Calculations on ZrSi (Cmcm, No. 63) with MS-B86bl (remark: doubtful: it includes the strain energy of another functional's geometry) yield a formation energy from the elements of -0.46 eV/atom. Measurements on ZrSi (phase not stated) find a formation enthalpy of -35 kcal/mol (298 K).
Calculations on Ti4CSb2P (P-3m1) with r²SCAN yield a formation energy from the elements of -0.84 eV/atom.
With SOGGA, we obtain for Nb3VC2Si2 (Pm, No. 6) a formation energy from the elements of -0.59 eV/atom.
Calculations on Ta2Nb2CN3 (Amm2, No. 38) with MACE-MPA-0 (machine-learned potential) yield a formation energy from the elements of -0.87 eV/atom.
With GGA-PBEsol, we obtain for ordered MgSe0.5Te0.5 (R-3m, No. 166) a formation energy from the elements of -1.02 eV/atom.
With r2SCAN+rVV10, we obtain for AlCo2Ni (P4/mmm, No. 123) a formation energy from the elements of -0.25 eV/atom.
Calculations on Zr2RuSi2 (P4/mbm, No. 127) with r²SCAN yield a formation energy from the elements of -0.97 eV/atom.
With GGA-PBEsol, we obtain for MgCd2Zn3Se6 (Cm, No. 8) a formation energy from the elements of -0.70 eV/atom.
Calculations on KAuS3 (C2/c, No. 15) with HSE yield a formation energy from the elements of -0.50 eV/atom.
With PET-OMAD-S (machine-learned potential), we obtain for CsAuHgTe2 (Cmme) a formation energy from the elements of -0.42 eV/atom.
With PET-OMAD-S (machine-learned potential), we obtain for In3Ga2B2N7 (R3m, No. 160) a formation energy from the elements of -0.09 eV/atom.
Calculations on ordered PbS0.75Se0.25 (Pmmn, No. 59) with LDA (remark: doubtful: it includes the strain energy of another functional's geometry) yield a formation energy from the elements of -0.45 eV/atom.
With r²SCAN, we obtain for ZrTaSi (P4/nmm, No. 129) a formation energy from the elements of -0.76 eV/atom.
With r2SCAN+D3(BJ), we obtain for YSc2Ga2N5 (R-3m, No. 166) a formation energy from the elements of -1.34 eV/atom.
With LDA, we obtain for Ni5SiAs (P4/mmm, No. 123) a formation energy from the elements of -0.42 eV/atom.
Calculations on BiSb3SSeTe4 (Cm, No. 8) with LDA (remark: doubtful: it includes the strain energy of another functional's geometry) yield a formation energy from the elements of -0.16 eV/atom.
Calculations on ordered InP0.75As0.25 (P3m1, No. 156) with GGA-PBEsol yield a formation energy from the elements of -0.20 eV/atom.
With MACE-MPA-0 (machine-learned potential), we obtain for Cd3Mg5S6Se2 (P3m1, No. 156) a formation energy from the elements of -1.09 eV/atom.
Calculations on NaAlP2Se4S2 (P1, No. 1) with r2SCAN+D3(BJ) yield a formation energy from the elements of -0.67 eV/atom.
Calculations on BaSrZnB2O6 (Cm) with GGA-PBEsol yield a formation energy from the elements of -2.57 eV/atom.
With MACE-MPA-0 (machine-learned potential), we obtain for Zr4CdGa (I422, No. 97) a formation energy from the elements of -0.18 eV/atom.
With revTPSS, we obtain for PdNiCuSn (I-4m2, No. 119) (remark: doubtful: it includes the strain energy of another functional's geometry) a formation energy from the elements of -0.33 eV/atom.
With GGA-PBEsol, we obtain for La2Au (R-3m, No. 166) a formation energy from the elements of -0.36 eV/atom.
With AM05, we obtain for Al4PAsSb2 (P3m1, No. 156) a formation energy from the elements of -0.21 eV/atom.
With MACE-MPA-0 (machine-learned potential), we obtain for CuHg2InSe4 (Cm, No. 8) a formation energy from the elements of -0.31 eV/atom.
Calculations on Mg3SnSe4 (I-42m) with rMS-RPBEl yield a formation energy from the elements of -0.93 eV/atom.
Calculations on SrMn2Sn2 (I4/mmm, No. 139) with GGA-PBEsol yield a formation energy from the elements of -0.13 eV/atom.
Calculations on InGaAl3P5 (Imm2) with rVV10 (remark: doubtful: it includes the strain energy of another functional's geometry) yield a formation energy from the elements of -0.51 eV/atom.
Calculations on SbGa3Se4TeS (Cm) with r2SCAN+SOC (remark: doubtful: it includes the strain energy of another functional's geometry) yield a formation energy from the elements of -0.48 eV/atom.
Calculations on half-Heusler HfNiPb with PET-OMat-S (machine-learned potential) yield a formation energy from the elements of -0.31 eV/atom.
With PET-MAD-S 1.6 (machine-learned potential), we obtain for SrCaMg4Al2Sn2 (Amm2) a formation energy from the elements of -0.32 eV/atom.
Calculations on Zr2W3N5 (P-6m2, No. 187) with HSE (remark: doubtful: it includes the strain energy of another functional's geometry) yield a formation energy from the elements of -0.74 eV/atom.